DFT results

[transition-state theory on optB88-vdW//r2SCAN+rVV10] a-Ta₂O₅ slab with 4.7 surface OH per nm², reaction O-H* + RuCpEt(CO)2 → O-Ru(C5H5)(CO)2* + C2H6 (RuCpEt(CO)2 = dicarbonyl(cyclopentadienyl)(ethyl)ruthenium), 1.27 nm² supercell, gas pressure 10 Pa (remark: not checked against measurements; one patch of a glass that a learned potential made; the slab has a lower form): EA (Arrhenius) for volatile product desorption at 250 °C = 0.21 eV, log10 of the desorption rate constant of the gaseous product in s⁻¹ at 250 °C = 11.9
[transition-state theory on r2SCAN+rVV10] clean TiN(100), reaction [C2H5O]* + MoF6 → F* + [C2H5O]MoF5 at a full inhibitor layer of ethanol (bound by EtOH → C2H5O* + ½ H2; 6.7 per nm²), 1.78 nm² supercell, gas pressure 10 Pa (remark: not checked against measurements; each molecule is taken to wait as the bound ion; other bonds change too; with estimated vibrations): EA (Arrhenius) for volatile product desorption at 400 °C = 1.33 eV, log10 of the prefactor of desorption of the gaseous product in s⁻¹ at 400 °C = 20.2, log10 of the desorption rate constant of the gaseous product in s⁻¹ at 400 °C = 10.2
[transition-state theory on r2SCAN+rVV10] amorphous Si₃N₄ surface with 4.3 NH₂ nm⁻² and 4.3 NH nm⁻², reaction Ru(chd)(CO)3 → Ru(chd)(CO)2* + CO (Ru(chd)(CO)3 = tricarbonyl(1,3-cyclohexadiene)ruthenium) at a full inhibitor layer of acetic acid (bound by AcOH + NH2* → C2H3O2* + NH3; 4.3 per nm²), less one molecule per cell,, 1.16 nm² supercell, gas pressure 10 Pa (remark: not checked against measurements; its edge-sharing tetrahedra may be unusually reactive; one patch of a glass that a learned potential made; the slab has a lower form; with estimated vibrations): EA (Arrhenius) for volatile product desorption at 250 °C = 0.22 eV, log10 of the prefactor of desorption of the gaseous product in s⁻¹ at 250 °C = 14.0, log10 of the desorption rate constant of the gaseous product in s⁻¹ at 250 °C = 11.9
[transition-state theory on r2SCAN+rVV10] a-HfO₂ slab with 6.7 surface OH per nm², reaction O-H* + Hf(NMe2)4 → O-Hf(NMe2)3* + HNMe2 (Hf(NMe2)4 = tetrakis(dimethylamido)hafnium) at a full inhibitor layer of pyrrole (bound by pyrrole + OH* → C4H4N* + H2O; 3.3 per nm²), less one molecule per cell,, 1.19 nm² supercell, gas pressure 10 Pa (remark: not checked against measurements; one patch of a glass that a learned potential made; with estimated vibrations): EA (Arrhenius) for volatile product desorption at 250 °C = 1.24 eV, log10 of the prefactor of desorption of the gaseous product in s⁻¹ at 250 °C = 19.2, log10 of the desorption rate constant of the gaseous product in s⁻¹ at 250 °C = 7.3